Simulation summary

r2SCAN run on Sc2VFe5B2 (space group No. 127) finished: field gradient Vzz (Sc) = -2.08 ×10²¹ V/m², field gradient's asymmetry (Sc) = 0.80, quadrupole coupling size (Sc) = 11.0 MHz, highest NQR line (Sc) = 2.20 MHz, field gradient Vzz (V) = -2.36 ×10²¹ V/m², field gradient's asymmetry (V) = 0.12
r2SCAN run on LaMnAl4 (space group No. 63) finished: field gradient Vzz (La) = -6.39 ×10²¹ V/m², field gradient's asymmetry (La) = 0.58, quadrupole coupling size (La) = 31.8 MHz, highest NQR line (La) = 6.58 MHz, field gradient Vzz (Mn) = -3.10 ×10²¹ V/m², field gradient's asymmetry (Mn) = 0.03
r2SCAN run on GdBiF6 (space group Amm2) finished: field gradient Vzz (Gd) = 12.0 ×10²¹ V/m², field gradient's asymmetry (Gd) = 0.42, quadrupole coupling size (Gd) = 367 MHz, highest NQR line (Gd) = 189 MHz, field gradient Vzz (Bi) = 1.24 ×10²¹ V/m², field gradient's asymmetry (Bi) = 0.50
r2SCAN run on Ba2Mg4Ga3Al (space group No. 115) finished: field gradient Vzz (Ba) = 3.06 ×10²¹ V/m², field gradient's asymmetry (Ba) = 0.28, quadrupole coupling size (Ba) = 17.5 MHz, highest NQR line (Ba) = 8.85 MHz, field gradient Vzz (Al) = -2.64 ×10²¹ V/m², field gradient's asymmetry (Al) = 0.00
r2SCAN run on Sr2Pd3Sb (space group R-3m) finished: field gradient Vzz (Sr) = 0.63 ×10²¹ V/m², field gradient's asymmetry (Sr) = 0.00, quadrupole coupling size (Sr) = 4.63 MHz, highest NQR line (Sr) = 0.772 MHz, field gradient Vzz (Pd) = -6.86 ×10²¹ V/m², field gradient's asymmetry (Pd) = 0.37
r2SCAN run on Mg2Ag7Sn2Bi (space group No. 65) finished: field gradient Vzz (Bi) = -13.1 ×10²¹ V/m², field gradient's asymmetry (Bi) = 0.25, quadrupole coupling size (Bi) = 133 MHz, highest NQR line (Bi) = 22.1 MHz
r²SCAN+rVV10 run on Sr2ZnP2 (space group No. 36) finished: field gradient Vzz (Zn) = 3.77 ×10²¹ V/m², field gradient's asymmetry (Zn) = 0.91, quadrupole coupling size (Zn) = 11.1 MHz, highest NQR line (Zn) = 2.98 MHz
r2SCAN run on Mg2Pd2Al3 (space group C2/m) finished: field gradient Vzz (Mg) = -1.62 ×10²¹ V/m², field gradient's asymmetry (Mg) = 0.45, quadrupole coupling size (Mg) = 7.82 MHz, highest NQR line (Mg) = 2.26 MHz, field gradient Vzz (Pd) = -6.62 ×10²¹ V/m², field gradient's asymmetry (Pd) = 0.81
r²SCAN+rVV10 run on AgInSn2Se6 (space group No. 15) finished: field gradient Vzz (Ag) = -10.0 ×10²¹ V/m², field gradient's asymmetry (Ag) = 0.71, field gradient Vzz (In) = 10.6 ×10²¹ V/m², field gradient's asymmetry (In) = 0.38, quadrupole coupling size (In) = 198 MHz, highest NQR line (In) = 32.7 MHz
r2SCAN run on Ca2Pt4CuP3 (space group P-4m2) finished: field gradient Vzz (Ca) = -0.27 ×10²¹ V/m², field gradient's asymmetry (Ca) = 0.09, quadrupole coupling size (Ca) = 0.266 MHz, highest NQR line (Ca) = 0.057 MHz, field gradient Vzz (Cu) = 1.07 ×10²¹ V/m², field gradient's asymmetry (Cu) = 0.00
r²SCAN+rVV10 run on TaS2 (space group No. 194) finished: field gradient Vzz (Ta) = -16.2 ×10²¹ V/m², field gradient's asymmetry (Ta) = 0.00, quadrupole coupling size (Ta) = 1238 MHz, highest NQR line (Ta) = 265 MHz, field gradient Vzz (S) = -3.57 ×10²¹ V/m², field gradient's asymmetry (S) = 0.00
r²SCAN+rVV10 run on C12H9FN2O (space group No. 9) finished: field gradient Vzz (O) = -15.2 ×10²¹ V/m², field gradient's asymmetry (O) = 0.16, quadrupole coupling size (O) = 9.42 MHz, highest NQR line (O) = 2.81 MHz, field gradient Vzz (F) = 27.3 ×10²¹ V/m², field gradient's asymmetry (F) = 0.16